First-principles data

Crystal & Space group & Case & Theory & Volume [Å^3/atom] \\
\hline
HfVCSi & R3m, #160 & at 10 gigapascals & PBEsol & 13 \\